Calculations on Cs2KCuF6 (cesium potassium copper fluoride) (Fm-3m) (under biaxial strain of -1.6% in the (111) plane) with GW (G0W0 from HSE06) yield a calculated energy band gap of 6.7 eV.